Crystal, Symmetry, Case, Method, Remark, Result
MgRhCuZn, Pmmm, -, HSE06, -, average DOS within approximately ±0.2 eV of the Fermi level 0.210 states/eV per atom; mean Fermi speed 8.975 10⁵ m/s
Au2PtSc3, "P4/mmm, No. 123", at the lattice parameters of Sc3PtNi2, HSE06, doubtful, average DOS within approximately ±0.2 eV of the Fermi level 0.411 states/eV per atom
Sn2TaZr3, "P-3m1, No. 164", -, PBEsol, -, average DOS within approximately ±0.2 eV of the Fermi level 0.631 states/eV per atom; arithmetic mean of the Voigt and Reuss shear moduli 39.69 GPa; Young's modulus (Voigt–Reuss–Hill average) 108.0 GPa; elastic stiffness coefficient c11 196.8 GPa; elastic stiffness coefficient c12 111.3 GPa; elastic stiffness coefficient c13 81.12 GPa
AgY2Mg, "P4mm, No. 99", -, rSCAN, -, average DOS within approximately ±0.2 eV of the Fermi level 1.234 states/eV per atom; mean Fermi speed 2.551 10⁵ m/s